Simulation summary

Crystal	Space group	System	Theory	Remark	Result
Ir	Fm-3m	cleavage through a sheet of As on Ir sites in the (111) plane, 3.91 As per nm² or 1 per 4 primitive cells of the plane, neutral cell, cut between atomic planes 2.22 Å apart	r²SCAN+rVV10 on r²SCAN geometries	not checked against measurements	relaxed W_sep (total for the two surfaces) 4.74 J m-2
TaN	P-6m2	brittle cleavage parallel to the (01-12) crystallographic plane, structure type: WC, bulk layer spacing at the cut: 0.42 Å, terminations of the two faces: N/Ta	PBEsol on rescaled r²SCAN geometries	not checked against measurements	Griffith work of fracture after relaxation in a 1×1 in-plane cell (both fracture surfaces together) 6.95 J m-2; unrelaxed work of separation (both surfaces combined) 8.91 J m-2; rigid-block cohesive strength estimated at the separation of maximum traction in r2SCAN 71.6 GPa
PtSi	Pnma	brittle cleavage parallel to the (011) crystallographic plane, MnP-type, b < a < c, cleaved between atomic layers 1.03 Å apart, both faces Si-terminated	RPBE on rescaled r²SCAN geometries	not checked against measurements; in r2SCAN the structure is unstable, or nearly so, even before it's strained	Griffith work of fracture after relaxation in a 1×1 in-plane cell (both fracture surfaces together) 1.876 J m-2; unrelaxed work of separation (both surfaces combined) 2.25 J m-2; rigid-block cohesive strength estimated at the separation of maximum traction in r2SCAN 20.0 GPa
Mo	Im-3m	brittle cleavage parallel to the (210) crystallographic plane, cleaved between atomic layers spaced 0.70 Å apart	PBEsol on rescaled r²SCAN geometries	not checked against measurements; may be of another magnetic state	Griffith work of fracture after relaxation in a 1×1 in-plane cell (both fracture surfaces together) 6.94 J m-2; unrelaxed work of separation (both surfaces combined) 7.45 J m-2; rigid-block cohesive strength estimated at the separation of maximum traction in r2SCAN 41.4 GPa
Rh	Fm-3m	(111) cleavage through a layer of substitutional Cd on Rh sites, 4.0 Cd atoms/nm² (1 per 4 primitive surface cells), charge-neutral supercell, cleaved between atomic layers 2.19 Å apart	PBEsol on rescaled r²SCAN geometries	not checked against measurements; may be of another magnetic state	relaxed W_sep (total for the two surfaces) 4.09 J m-2
TiO2	I41/amd	brittle cleavage parallel to the (110) crystallographic plane, anatase structure, cut between atomic planes 1.34 Å apart, with Ti and O outermost on both sides	HSE06 on r²SCAN geometries	not checked against measurements; may depend on the slab's thickness; the clean faces are a reconstruction, which may need heat to form	Griffith work of fracture after relaxation in a 1×1 in-plane cell (both fracture surfaces together) 2.34 J m-2
Sc	P63/mmc	brittle cleavage parallel to the (10-11) crystallographic plane, cleaved between atomic layers spaced 2.10 Å apart	RPBE on rescaled r²SCAN geometries	not checked against measurements	Griffith work of fracture after relaxation in a 1×1 in-plane cell (both fracture surfaces together) 2.24 J m-2; unrelaxed work of separation (both surfaces combined) 2.32 J m-2; rigid-block cohesive strength estimated at the separation of maximum traction in r2SCAN 9.99 GPa
Cu3Pd	Pm-3m	brittle cleavage parallel to the (111) crystallographic plane, AuCu₃-type structure, d = 2.12 Å at the cleavage plane, both halves Cu+Pd-terminated	r²SCAN+rVV10 on r²SCAN geometries	not checked against measurements	Griffith work of fracture after relaxation in a 1×1 in-plane cell (both fracture surfaces together) 3.62 J m-2; unrelaxed work of separation (both surfaces combined) 3.66 J m-2; rigid-block cohesive strength estimated at the separation of maximum traction in r2SCAN 23.9 GPa